Computed values

1. wurtzite-structure GaN with 33.3% of its cation sites occupied by La, (0001) film, ε_xx = ε_yy = +1%, single SQS cell (Ga32La16N48): r2SCAN+rVV10 (remark: not checked against measurements) electromechanical coupling kt² 4.1 %
2. calcium- and titanium-codoped wurtzite GaN, with 12.5% and 12.5% of cation sites occupied, respectively, cell and ions relaxed to zero stress, single Ga36Ca6Ti6N48 SQS cell: r2SCAN (remark: not checked against measurements) electromechanical coupling kt² 3.6 %
3. wurtzite Al0.75Sc0.25N with Si on 18.8% of the cation sites and compensating vacancies on 6.25% of the cation sites, stress-free, one quasi-random Al24Sc12Si9N48 cell: LDA (remark: the same calculation in r2SCAN+rVV10 missed its lab check) electromechanical coupling kt² 25.0 %
4. wurtzite GaN with Be on 12.5% of the cation sites and Si on 12.5% of the cation sites, stress-free, one quasi-random Ga36Be6Si6N48 cell: PBEsol (remark: not checked against measurements) electromechanical coupling kt² 0.8 %